Computed values

Calculations on a Xe atom (bonded to 2 F) of intact adsorbed XeF2 on bare, unpassivated (0001) surface of the α polymorph of Al$_{2}$O$_{3}$ (coverage 0.73 per nm²) with r²SCAN+rVV10 (remark: at best metastable, as a reacted form is lower) yield a shortest bond length Xe-F of 1.95 Å, a longest bond length Xe-F of 2.24 Å and a height above the adsorbate-free surface's top heavy atom of 2.5 Å.

With r²SCAN+rVV10, we obtain for a Xe atom (bonded to 2 F) of intact adsorbed XeF2 on dried amorphous SiO2, with strained, exposed Si and 1.4 free OH per nm² (coverage 0.69 per nm²) (remark: one small patch, and a learned potential made the glass; the surface is metastable, as it has a lower form; at best metastable, as a reacted form is lower) a shortest bond length Xe-F of 1.93 Å, a longest bond length Xe-F of 2.20 Å and a height above the adsorbate-free surface's top heavy atom of 0.2 Å.